Crystal & Symmetry & Case & Functional & Result & experiment \\
\hline
Sc$_{4}$Ni$_{3}$Rh & Pmmm, No. 47 & - & DFT-r2SCAN & density 6.00 g/cm³; energy above competing phases 8 meV/atom; cohesive energy 5.05 eV/atom; states at Fermi level 0.61 per eV per atom & - \\
FeAsSe & P2$_{1}$/c, No. 14 & - & r2SCAN+rVV10 & density 7.48 g/cm³; energy above competing phases 30 meV/atom; cohesive energy 3.80 eV/atom & density 7.24 g/cm³ (arsenopyrite type, 298 K, X-ray density) \\
Y$_{6}$Ni$_{2}$Cu & P-62m, No. 189 & - & r2SCAN+rVV10 & density 5.52 g/cm³; energy above competing phases 74 meV/atom; cohesive energy 4.60 eV/atom; states at Fermi level 0.96 per eV per atom & - \\
lanthanum metaphosphate & C222$_{1}$, No. 20 & - & DFT-r2SCAN & density 3.42 g/cm³; energy above competing phases -10 meV/atom; cohesive energy 5.78 eV/atom & LaP3O9 (amorphous): density 3.26 g/cm³ (melt-quenched glass) \\
ThZrBi & I4/mmm, No. 139 & - & r2SCAN+rVV10 & density 10.49 g/cm³; energy above competing phases 9 meV/atom; cohesive energy 5.45 eV/atom; states at Fermi level 0.71 per eV per atom & - \\
YScO3 & Pnma & - & r2SCAN+rVV10 & density 4.97 g/cm³; energy above competing phases 3 meV/atom; cohesive energy 7.34 eV/atom & density 4.931 g/cm³ (perovskite, from unit-cell volume) \\
Ti$_{4}$Cd$_{2}$N & Fd-3m, No. 227 & - & r2SCAN+rVV10 & density 6.64 g/cm³; energy above competing phases 250 meV/atom; cohesive energy 4.32 eV/atom; states at Fermi level 0.60 per eV per atom & - \\
BeCdSn2P4 & I-4 & - & DFT-r2SCAN & density 4.44 g/cm³; energy above competing phases 28 meV/atom; cohesive energy 3.33 eV/atom & - \\
GaAsSe3 & Cmc21 & - & r2SCAN+rVV10 & density 5.16 g/cm³; energy above competing phases 48 meV/atom; cohesive energy 3.21 eV/atom & - \\
SnGe$_{2}$O$_{6}$ & C2/c, No. 15 & - & DFT-r2SCAN & density 5.00 g/cm³; energy above competing phases 78 meV/atom; cohesive energy 4.88 eV/atom & - \\
Ca$_{7}$Bi$_{3}$N$_{2}$ & Cmmm, No. 65 & - & DFT-r2SCAN & density 5.17 g/cm³; energy above competing phases 66 meV/atom; cohesive energy 3.69 eV/atom; states at Fermi level 0.35 per eV per atom & - \\
MnPd2 & I4/mmm & - & DFT-r2SCAN & density 10.04 g/cm³; energy above competing phases 28 meV/atom; cohesive energy 4.24 eV/atom; states at Fermi level 0.28 per eV per atom & - \\
PbMn$_{15}$O$_{4}$F$_{24}$ & Cm, No. 8 & - & r2SCAN+U & density 4.72 g/cm³; energy above competing phases 20 meV/atom & - \\
cadmium arsenate & P2$_{1}$/c, No. 14 & - & r2SCAN+rVV10 & density 5.71 g/cm³; energy above competing phases -14 meV/atom; cohesive energy 4.00 eV/atom & - \\
Sc32Sb31 & Im-3m & no spin & DFT-r2SCAN & density 5.73 g/cm³; cohesive energy 3.98 eV/atom; states at Fermi level 0.903 per eV per atom & - \\
TlAg$_{2}$AlTe$_{4}$ & I-4, No. 82 & - & r2SCAN+rVV10 & density 6.14 g/cm³; energy above competing phases 50 meV/atom; cohesive energy 3.06 eV/atom & - \\
Mg$_{5}$Pd$_{3}$ & I4/mcm, No. 140 & - & r2SCAN+rVV10 & density 5.25 g/cm³; energy above competing phases 47 meV/atom; cohesive energy 3.31 eV/atom; states at Fermi level 0.34 per eV per atom & - \\
Ca$_{3}$MnFe$_{12}$Ti$_{16}$O$_{48}$ & Cm, No. 8 & - & r2SCAN+U & density 4.72 g/cm³; energy above competing phases 41 meV/atom & - \\
Hf$_{3}$FeN & Cmcm, No. 63 & - & DFT-r2SCAN & density 12.94 g/cm³; energy above competing phases 30 meV/atom; cohesive energy 6.64 eV/atom; states at Fermi level 0.55 per eV per atom & - \\
Pd$_{3}$Se$_{4}$ & R-3m, No. 166 & - & vdW-DF-cx & density 7.90 g/cm³; energy above competing phases 38 meV/atom; states at Fermi level 0.37 per eV per atom & - \\
cubic double perovskite strontium magnesium tungstate & - & - & DFT-r2SCAN & density 6.44 g/cm³; energy above competing phases 5 meV/atom; cohesive energy 6.04 eV/atom & - \\
MnGe2O6 & P42/mnm & - & r2SCAN+U & density 5.87 g/cm³; energy above competing phases 0 meV/atom & - \\
Zr2V6Sb9 & P4/nmm & - & DFT-r2SCAN & density 7.44 g/cm³; energy above competing phases 56 meV/atom; cohesive energy 4.01 eV/atom; states at Fermi level 0.53 per eV per atom & - \\
Lu$_{7}$Fe$_{2}$Te$_{2}$ & Imm2, No. 44 & NSP calculation & DFT-r2SCAN & density 10.02 g/cm³; cohesive energy 4.43 eV/atom; states at Fermi level 0.881 per eV per atom & - \\
MgBeSn2As4 & I-4 & - & DFT-r2SCAN & density 4.77 g/cm³; energy above competing phases 23 meV/atom; cohesive energy 3.25 eV/atom & - \\
ZnBeGe$_{2}$N$_{4}$ & Pc, No. 7 & - & r2SCAN+rVV10 & density 5.62 g/cm³; energy above competing phases 21 meV/atom; cohesive energy 4.70 eV/atom & - \\
CsRe$_{6}$Se$_{8}$I$_{3}$ & P2$_{1}$/c, No. 14 & - & r2SCAN+rVV10 & density 7.37 g/cm³; energy above competing phases 1 meV/atom; cohesive energy 4.76 eV/atom & - \\
CuNiMnO4 & P4122 & - & r2SCAN+U & density 5.67 g/cm³; energy above competing phases 42 meV/atom & - \\
Zn4Ir2Pr & I4/mmm & - & DFT-r2SCAN & density 11.60 g/cm³; energy above competing phases 116 meV/atom; states at Fermi level 0.57 per eV per atom & - \\
dolomite-type CaSn(BO$_{3}$)$_{2}$ & - & - & r2SCAN+rVV10 & density 4.21 g/cm³; energy above competing phases -15 meV/atom; cohesive energy 6.22 eV/atom & density 4.189 g/cm³ (nordenskiöldine, X-ray density from cell) \\
HfNi$_{15}$Sn$_{4}$ & P4/mmm, No. 123 & - & DFT-r2SCAN & density 10.15 g/cm³; energy above competing phases 6 meV/atom; cohesive energy 4.66 eV/atom; states at Fermi level 0.44 per eV per atom & - \\
spinel CdSc$_{2}$Se$_{4}$ & - & - & r2SCAN+rVV10 & density 4.86 g/cm³; energy above competing phases -3 meV/atom; cohesive energy 4.55 eV/atom & - \\